Calculated properties

amorphous InGaZnO4 of low density (5.53 g/cm³), O atom (bonded to 1 In, 2 Ga and 1 Zn; 3.92 Å from the defect) at an O vacancy holding one H (charge +1; as H on metal; the missing O was bonded to 2 In and 1 Zn; nearest metals In at 2.1 Å, In at 2.1 Å, Zn at 2.7 Å, Zn at 3.6 Å and Zn at 3.6 Å) | LAK on r2SCAN geometries (remark: such values missed their lab check; a learned potential made the glass) | quadrupole coupling C_Q of ¹⁷O: 3.80 MHz